Calculated properties

crystal; symmetry; system; experimental value; theory; remark; formation energy from the elements [eV atom⁻¹]
orthorhombic NiReS₄; Cmmm; -; -; TPSS; doubtful: it includes the strain energy of another functional's geometry; -0.06
tetragonal Se₂Te; P4₁2₁2; -; -; r2SCAN+D3(BJ); -; 0.11
Mo4VSTe9; Cm; -; -; DFT (LDA); doubtful: it includes the strain energy of another functional's geometry; -0.28
Li3MgPt4Zn4; Cm; -; -; DFT (LDA); doubtful: it includes the strain energy of another functional's geometry; -0.55
tetragonal AgHfW; P4/nmm; -; -; r2SCAN-L; doubtful: it includes the strain energy of another functional's geometry; -0.02
monoclinic C₆HBr₂N₃O₆; C2; -; -; DFT (LDA); doubtful: it includes the strain energy of another functional's geometry; -0.21
Mn3Se4; P63/m; spins ferromagnetic; -; MS0; doubtful: it includes the strain energy of another functional's geometry; -0.60
tetragonal Ag₂CaCuF₈; I4̄; -; -; DFT (LDA); doubtful: it includes the strain energy of another functional's geometry; -2.06
tetragonal Ba₂O₆PbTa; P4/mmm; -; -; MS-PBEl; -; -2.32
tetragonal CrFe₃Ti₄; P4/mmm; -; -; DFT-PBEsol; -; -0.33
rhombohedral Al₄Co₂Ir; R3̄m; -; -; DFT-r2SCAN; -; -0.56
monoclinic Mg₂N₃Ta; C2/c; -; -; MACE-MPA-0 (machine-learned potential); -; -1.16
In6Al2Sb3As5; R3m; -; -; DFT-r2SCAN; -; -0.33
rhombohedral F₆TiZn; R3̄; -; -; PET-MAD-S 1.6 (machine-learned potential); -; -3.30
Ba2Cu2PBiO; Cm; -; -; DFT-PBEsol; -; -0.92
triclinic Cu₄SSe₄Sr₄Te; P1̄; -; -; MS2; doubtful: it includes the strain energy of another functional's geometry; -1.13
trigonal S₅Sn₃Te; P3m1; -; -; optB88-vdW; doubtful: it includes the strain energy of another functional's geometry; -0.43
orthorhombic AlCoFeGaNi₂Ti₂; Pmm2; -; -; DFT-PBEsol; -; -0.56
SiS2; Pa-3; -; SiS2 (Ibam): formation enthalpy = -250.6 kJ/mol, or -0.8658 eV/atom (298 K); rev-vdW-DF2; -; -0.32
orthorhombic Fe₂Mn₂Ni₆PdPt₅; Fmm2; -; -; PET-OMat-S (machine-learned potential); -; -0.22
tetragonal InY₂Zn; P4/mmm; -; -; DFT-HSE06; doubtful: it includes the strain energy of another functional's geometry; -0.52
cubic CoPt₇; Fm3̄m; -; -; DFT-r2SCAN; -; -0.09
cubic SiTa₆W; Pm3̄; -; -; optB88-vdW; -; -0.10
tetragonal IrLuSi₃; I4mm; -; -; DFT-PBEsol; -; -0.76
orthorhombic IrPt₃W₄; Fmm2; -; -; DFT-PBEsol; -; -0.29
trigonal Al₃Ba₂InO₈; P3; -; -; OFR2; -; -2.77
rhombohedral Mo₂Nb₃Ti₂; R3̄m; -; -; PET-OMat-S (machine-learned potential); -; -0.05
orthorhombic MoNi₃; Pmmm; -; -; DFT-PBEsol; -; -0.03
tetragonal Si₂VZr₂; P4/mbm; -; -; revTPSS; doubtful: it includes the strain energy of another functional's geometry; -0.87
trigonal Mg₈SSe₇; P3m1; -; -; AM05; doubtful: it includes the strain energy of another functional's geometry; -1.23
hexagonal S₂Sc₆Zn; P6̄2c; -; -; DFT-PBEsol; -; -0.87
orthorhombic AsIn₄N₂Sb; Pmm2; -; -; DFT-HSE06; -; 0.20